Within r²SCAN molecular dynamics, one impact of a neutral 15 eV Ar atom on monolayer MoS2 (incident along the normal, on a line that passes 1.44 Å from S at the top and 1.89 Å from S at the top, slab at 0 K) (remark: one trajectory, not a mean) is found to have a final kinetic energy of the remaining atoms after 187 fs of 4.57 eV, a ΔE_pot at end of run (187 fs) of 4.52 eV and an energy dissipated by the damping representing the surrounding solid by the end of the 187 fs run of 0.23 eV.
Within r²SCAN molecular dynamics, one impact of a neutral 6.8 eV Xe atom on Pt(111) without adsorbates (45° off-normal incidence, aimed along a line 1.69 Å from one top-layer Pt atom and 0.41 Å from another, substrate temperature 0 K) (remark: one trajectory, not a mean) is found to have a final kinetic energy of the remaining atoms after 415 fs of 0.81 eV, a ΔE_pot at end of run (415 fs) of 0.90 eV and an energy dissipated by the damping representing the surrounding solid by the end of the 415 fs run of 0.47 eV.
One impact of a neutral 5 eV Cl atom on bare Si(100), with buckled dimers (p(2×2)) (incident along the normal, on a line that passes 1.79 Å from Si at the top and 0.84 Å from Si 1.4 Å below the top, slab at 0 K) was studied in r²SCAN molecular dynamics (remark: one trajectory, not a mean), where its final kinetic energy of the remaining atoms after 257 fs equals 4.45 eV, its ΔE_pot at end of run (257 fs) equals -0.21 eV and its energy dissipated by the damping representing the surrounding solid by the end of the 257 fs run equals 0.71 eV.
Within r²SCAN molecular dynamics, one impact of a neutral 25 eV Cl atom on Cu(111) without adsorbates (incident along the normal, on a line that passes 0.71 Å from Cu at the top and 1.90 Å from Cu at the top, slab at 0 K) (remark: an atom too slow to escape was removed all the same; one trajectory, not a mean) is found to have a final kinetic energy of the remaining atoms after 195 fs of 8.66 eV, a ΔE_pot at end of run (195 fs) of 8.35 eV and an energy dissipated by the damping representing the surrounding solid by the end of the 195 fs run of 5.01 eV.
One impact of a neutral 5 eV H atom on amorphous SiO2 with 1.4 free OH groups per nm² (incident along the normal, aimed at a point 0.1 Å from the highest Si atom, on a line that passes 1.28 Å from O at the top and 1.96 Å from H 0.1 Å above the top, slab at 0 K) was studied in r²SCAN molecular dynamics (remark: one trajectory, not a mean; a learned potential made the glass), where its final kinetic energy of the remaining atoms after 79 fs equals 0.35 eV, its ΔE_pot at end of run (79 fs) equals 0.23 eV and its energy dissipated by the damping representing the surrounding solid by the end of the 79 fs run equals 0.01 eV.
One impact of a neutral 14 eV Ar atom on (0001) face of graphite (60° off-normal incidence, aimed along a line 1.79 Å from one top-layer C atom and 1.37 Å from another, substrate temperature 0 K) was studied in r²SCAN molecular dynamics (remark: one trajectory, not a mean), where its final kinetic energy of the remaining atoms after 197 fs equals 2.15 eV, its ΔE_pot at end of run (197 fs) equals 1.57 eV and its energy dissipated by the damping representing the surrounding solid by the end of the 197 fs run equals 0.94 eV.
Within r²SCAN molecular dynamics, one impact of a neutral 25 eV H atom on W(110) without adsorbates (arriving at 90° to the surface plane, directed at a point 0.1 Å from the highest tungsten atom, line of approach 0.10 Å from top W and 1.48 Å from W 2.1 Å down from the top, target at 0 K) (remark: one trajectory, not a mean; leaves out the loss to the electrons, which may be larger) is found to have a final kinetic energy of the remaining atoms after 70 fs of 0.12 eV, a ΔE_pot at end of run (70 fs) of 0.37 eV and an energy dissipated by the damping representing the surrounding solid by the end of the 70 fs run of 0.00 eV.
One impact of a neutral 35 eV Ar atom on clean monoclinic HfO2(-111) surface (incident along the normal, aimed at a point 0.1 Å from the middle of the widest gap between the top atoms, on a line that passes 0.30 Å from O 2.0 Å below the top and 1.78 Å from Hf 1.5 Å below the top, slab at 0 K) was studied in r²SCAN molecular dynamics (remark: one trajectory, not a mean), where its final kinetic energy of the remaining atoms after 222 fs equals 10.57 eV, its ΔE_pot at end of run (222 fs) equals 16.46 eV and its energy dissipated by the damping representing the surrounding solid by the end of the 222 fs run equals 3.93 eV.
Within r²SCAN molecular dynamics, one impact of a neutral 15 eV Ar atom on bare Ru(0001) (incident along the normal, aimed at a point 0.1 Å from the middle of the widest gap between the top atoms, on a line that passes 1.46 Å from Ru at the top and 1.58 Å from Ru at the top, slab at 0 K) (remark: one trajectory, not a mean) is found to have a final kinetic energy of the remaining atoms after 196 fs of 5.49 eV, a ΔE_pot at end of run (196 fs) of 4.44 eV and an energy dissipated by the damping representing the surrounding solid by the end of the 196 fs run of 0.72 eV.
Within r²SCAN molecular dynamics, one impact of a neutral 5 eV H atom on Mo(110) without adsorbates (incident along the normal, on a line that passes 0.87 Å from Mo at the top and 0.84 Å from Mo 2.1 Å below the top, slab at 0 K) (remark: the total energy wasn't well conserved; the error in the total energy is over a tenth of the energy lost; one trajectory, not a mean; leaves out the loss to the electrons, which may be larger) is found to have a final kinetic energy of the remaining atoms after 99 fs of 0.09 eV, a ΔE_pot at end of run (99 fs) of 0.19 eV and an energy dissipated by the damping representing the surrounding solid by the end of the 99 fs run of 0.01 eV.
One impact of a neutral 15 eV Ar atom on structurally rearranged amorphous Si3N4 surface bearing NH2 and NH groups (incident along the normal, aimed at a point 0.1 Å from the highest Si atom, on a line that passes 0.60 Å from H 0.7 Å above the top and 0.66 Å from N at the top, slab at 0 K) was studied in r²SCAN molecular dynamics (remark: the total energy wasn't well conserved; one trajectory, not a mean; a learned potential made the glass), where its final kinetic energy of the remaining atoms after 252 fs equals 4.02 eV, its ΔE_pot at end of run (252 fs) equals 4.84 eV and its energy dissipated by the damping representing the surrounding solid by the end of the 252 fs run equals 3.63 eV.